Computed values

Compound & Space group & Functional & Result \\
\hline
Y3Co6Sn5 & Immm, #71 & r2SCAN & Fermi-level DOS projected onto Y 4d orbitals (per eV per Y atom) 0.55; Fermi-level DOS projected onto Co 3d orbitals (per eV per Co atom) 0.85; Fermi-level DOS projected onto Sn 5s orbitals (per eV per Sn atom) 0.029; Fermi-level DOS projected onto Sn 5p orbitals (per eV per Sn atom) 0.30 \\
La2FeN2 & I4/mmm, #139 & r2SCAN & Fermi-level DOS projected onto La 5d orbitals (per eV per La atom) 0.29; Fermi-level DOS projected onto La 4f orbitals (per eV per La atom) 0.044; Fermi-level DOS projected onto Fe 3d orbitals (per eV per Fe atom) 0.21; Fermi-level DOS projected onto N 2p orbitals (per eV per N atom) 0.041 \\
Ti8C3N4 & C2/m, #12 & r2SCAN & Fermi-level DOS projected onto Ti 3d orbitals (per eV per Ti atom) 0.42; Fermi-level DOS projected onto C 2p orbitals (per eV per C atom) 0.089; Fermi-level DOS projected onto N 2p orbitals (per eV per N atom) 0.055 \\
Ni8Zn & I4/mmm & r2SCAN & Fermi-level DOS projected onto Ni 3d orbitals (per eV per Ni atom) 1.12; Fermi-level DOS projected onto Zn 3d orbitals (per eV per Zn atom) 0.024 \\
TiNi5Zn2 & I4/mmm, #139 & r2SCAN & Fermi-level DOS projected onto Ti 3d orbitals (per eV per Ti atom) 0.48; Fermi-level DOS projected onto Ni 3d orbitals (per eV per Ni atom) 0.72; Fermi-level DOS projected onto Zn 3d orbitals (per eV per Zn atom) 0.016 \\
Sc2CoNi3 & P63/mmc, #194 & r2SCAN & Fermi-level DOS projected onto Sc 3d orbitals (per eV per Sc atom) 0.40; Fermi-level DOS projected onto Co 3d orbitals (per eV per Co atom) 0.73; Fermi-level DOS projected onto Ni 3d orbitals (per eV per Ni atom) 0.45 \\
Sc2MgRh & Immm, #71 & r2SCAN & Fermi-level DOS projected onto Sc 3d orbitals (per eV per Sc atom) 0.59; Fermi-level DOS projected onto Rh 4d orbitals (per eV per Rh atom) 0.20 \\
Ti9Fe2Ru18B8 & P4/mbm & r2SCAN & Fermi-level DOS projected onto Ti 3d orbitals (per eV per Ti atom) 0.23; Fermi-level DOS projected onto Fe 3d orbitals (per eV per Fe atom) 0.28; Fermi-level DOS projected onto Ru 4d orbitals (per eV per Ru atom) 0.31; Fermi-level DOS projected onto B 2p orbitals (per eV per B atom) 0.083 \\
LaPdZn2Ga & Imm2, #44 & r2SCAN & Fermi-level DOS projected onto La 5d orbitals (per eV per La atom) 1.13; Fermi-level DOS projected onto La 4f orbitals (per eV per La atom) 0.086; Fermi-level DOS projected onto Pd 4d orbitals (per eV per Pd atom) 0.27; Fermi-level DOS projected onto Zn 3d orbitals (per eV per Zn atom) 0.015; Fermi-level DOS projected onto Ga 4s orbitals (per eV per Ga atom) 0.050; Fermi-level DOS projected onto Ga 4p orbitals (per eV per Ga atom) 0.65 \\
RhPd3Pt2 & P4/mmm, #123 & r2SCAN & Fermi-level DOS projected onto Rh 4d orbitals (per eV per Rh atom) 1.45; Fermi-level DOS projected onto Pd 4d orbitals (per eV per Pd atom) 1.21; Fermi-level DOS projected onto Pt 5d orbitals (per eV per Pt atom) 1.46 \\
La6Si2Bi & Immm, #71 & r2SCAN & Fermi-level DOS projected onto La 5d orbitals (per eV per La atom) 0.83; Fermi-level DOS projected onto La 4f orbitals (per eV per La atom) 0.077; Fermi-level DOS projected onto Si 3p orbitals (per eV per Si atom) 0.14; Fermi-level DOS projected onto Bi 6s orbitals (per eV per Bi atom) 0.007; Fermi-level DOS projected onto Bi 6p orbitals (per eV per Bi atom) 0.083 \\
PbAc3Te2 & Immm, #71 & r2SCAN+rVV10 & Fermi-level DOS projected onto Pb 6s orbitals (per eV per Pb atom) 0.002; Fermi-level DOS projected onto Pb 6p orbitals (per eV per Pb atom) 0.14; Fermi-level DOS projected onto Ac 6d orbitals (per eV per Ac atom) 0.50; Fermi-level DOS projected onto Ac 5f orbitals (per eV per Ac atom) 0.070; Fermi-level DOS projected onto Te 5s orbitals (per eV per Te atom) 0.003; Fermi-level DOS projected onto Te 5p orbitals (per eV per Te atom) 0.047 \\
IrZnB & P21/m & r2SCAN & Fermi-level DOS projected onto Ir 5d orbitals (per eV per Ir atom) 0.54; Fermi-level DOS projected onto Zn 3d orbitals (per eV per Zn atom) 0.017; Fermi-level DOS projected onto B 2p orbitals (per eV per B atom) 0.21 \\
Ta2Ni3Si & R-3m, #166 & r2SCAN & Fermi-level DOS projected onto Ta 5d orbitals (per eV per Ta atom) 0.63; Fermi-level DOS projected onto Ni 3d orbitals (per eV per Ni atom) 0.38; Fermi-level DOS projected onto Si 3p orbitals (per eV per Si atom) 0.18 \\
Hf8In2C3N3 & P-3m1, #164 & r2SCAN & Fermi-level DOS projected onto Hf 5d orbitals (per eV per Hf atom) 0.35; Fermi-level DOS projected onto In 5s orbitals (per eV per In atom) 0.021; Fermi-level DOS projected onto In 5p orbitals (per eV per In atom) 0.14; Fermi-level DOS projected onto C 2p orbitals (per eV per C atom) 0.036; Fermi-level DOS projected onto N 2p orbitals (per eV per N atom) 0.050 \\
ScRhBi2 & P4/nmm & r2SCAN & Fermi-level DOS projected onto Sc 3d orbitals (per eV per Sc atom) 0.54; Fermi-level DOS projected onto Rh 4d orbitals (per eV per Rh atom) 0.72; Fermi-level DOS projected onto Bi 6s orbitals (per eV per Bi atom) 0.027; Fermi-level DOS projected onto Bi 6p orbitals (per eV per Bi atom) 0.32 \\
YPt2Zn4 & P42/mnm, #136 & r2SCAN & Fermi-level DOS projected onto Y 4d orbitals (per eV per Y atom) 0.71; Fermi-level DOS projected onto Pt 5d orbitals (per eV per Pt atom) 0.16; Fermi-level DOS projected onto Zn 3d orbitals (per eV per Zn atom) 0.008 \\
NiPt5Ag2 & I4/mmm, #139 & r2SCAN & Fermi-level DOS projected onto Ni 3d orbitals (per eV per Ni atom) 1.13; Fermi-level DOS projected onto Pt 5d orbitals (per eV per Pt atom) 0.90; Fermi-level DOS projected onto Ag 4d orbitals (per eV per Ag atom) 0.097 \\
Mn3Fe9C4 & P1, #1 & r2SCAN & Fermi-level DOS projected onto Mn 3d orbitals (per eV per Mn atom) 0.45; Fermi-level DOS projected onto Fe 3d orbitals (per eV per Fe atom) 0.40; Fermi-level DOS projected onto C 2p orbitals (per eV per C atom) 0.15 \\
BaPdPtGe2 & I-4m2, #119 & r2SCAN & Fermi-level DOS projected onto Ba 5d orbitals (per eV per Ba atom) 0.47; Fermi-level DOS projected onto Pd 4d orbitals (per eV per Pd atom) 0.33; Fermi-level DOS projected onto Pt 5d orbitals (per eV per Pt atom) 0.41; Fermi-level DOS projected onto Ge 4s orbitals (per eV per Ge atom) 0.058; Fermi-level DOS projected onto Ge 4p orbitals (per eV per Ge atom) 0.53 \\
CaScPt & Pnma, #62 & r2SCAN & Fermi-level DOS projected onto Ca 3d orbitals (per eV per Ca atom) 0.42; Fermi-level DOS projected onto Sc 3d orbitals (per eV per Sc atom) 1.35; Fermi-level DOS projected onto Pt 5d orbitals (per eV per Pt atom) 0.12 \\
Pt3Ge & C2/m, #12 & r2SCAN & Fermi-level DOS projected onto Pt 5d orbitals (per eV per Pt atom) 0.19; Fermi-level DOS projected onto Ge 4s orbitals (per eV per Ge atom) 0.036; Fermi-level DOS projected onto Ge 4p orbitals (per eV per Ge atom) 0.055 \\
SrRuZn3 & Pm-3m, #221 & r2SCAN & Fermi-level DOS projected onto Sr 4d orbitals (per eV per Sr atom) 0.43; Fermi-level DOS projected onto Ru 4d orbitals (per eV per Ru atom) 0.38; Fermi-level DOS projected onto Zn 3d orbitals (per eV per Zn atom) 0.012 \\
HgAsP & Cm, #8 & r2SCAN+rVV10 & Fermi-level DOS projected onto Hg 5d orbitals (per eV per Hg atom) 0.006; Fermi-level DOS projected onto As 4s orbitals (per eV per As atom) 0.016; Fermi-level DOS projected onto As 4p orbitals (per eV per As atom) 0.16; Fermi-level DOS projected onto P 3p orbitals (per eV per P atom) 0.17 \\
Mg2Zr & Cmcm, #63 & r2SCAN & Fermi-level DOS projected onto Zr 4d orbitals (per eV per Zr atom) 1.23 \\
Cu3InS4 & Pmn21, #31 & r2SCAN & Fermi-level DOS projected onto Cu 3d orbitals (per eV per Cu atom) 0.68; Fermi-level DOS projected onto In 5s orbitals (per eV per In atom) 0.011; Fermi-level DOS projected onto In 5p orbitals (per eV per In atom) 0.072; Fermi-level DOS projected onto S 3p orbitals (per eV per S atom) 0.63 \\
SrLaRu2Si2 & P4mm, #99 & r2SCAN & Fermi-level DOS projected onto Sr 4d orbitals (per eV per Sr atom) 0.94; Fermi-level DOS projected onto La 5d orbitals (per eV per La atom) 0.87; Fermi-level DOS projected onto La 4f orbitals (per eV per La atom) 0.059; Fermi-level DOS projected onto Ru 4d orbitals (per eV per Ru atom) 0.40; Fermi-level DOS projected onto Si 3p orbitals (per eV per Si atom) 0.25 \\
Zr2As & Pnma, #62 & r2SCAN & Fermi-level DOS projected onto Zr 4d orbitals (per eV per Zr atom) 0.93; Fermi-level DOS projected onto As 4s orbitals (per eV per As atom) 0.013; Fermi-level DOS projected onto As 4p orbitals (per eV per As atom) 0.10 \\
Ni4PtGa & Imma & r2SCAN & Fermi-level DOS projected onto Ni 3d orbitals (per eV per Ni atom) 1.02; Fermi-level DOS projected onto Pt 5d orbitals (per eV per Pt atom) 0.58; Fermi-level DOS projected onto Ga 4s orbitals (per eV per Ga atom) 0.044; Fermi-level DOS projected onto Ga 4p orbitals (per eV per Ga atom) 0.19 \\
La2AgIn3 & Cm, #8 & r2SCAN & Fermi-level DOS projected onto La 5d orbitals (per eV per La atom) 1.12; Fermi-level DOS projected onto La 4f orbitals (per eV per La atom) 0.084; Fermi-level DOS projected onto Ag 4d orbitals (per eV per Ag atom) 0.050; Fermi-level DOS projected onto In 5s orbitals (per eV per In atom) 0.026; Fermi-level DOS projected onto In 5p orbitals (per eV per In atom) 0.31 \\
BaCaF & P4/nmm, #129 & r2SCAN+rVV10 & Fermi-level DOS projected onto Ba 5d orbitals (per eV per Ba atom) 0.52; Fermi-level DOS projected onto Ca 3d orbitals (per eV per Ca atom) 0.15; Fermi-level DOS projected onto F 2p orbitals (per eV per F atom) 0.006 \\
MnRh6Cu & P4/mmm, #123 & r2SCAN & Fermi-level DOS projected onto Mn 3d orbitals (per eV per Mn atom) 0.71; Fermi-level DOS projected onto Rh 4d orbitals (per eV per Rh atom) 1.48; Fermi-level DOS projected onto Cu 3d orbitals (per eV per Cu atom) 0.47 \\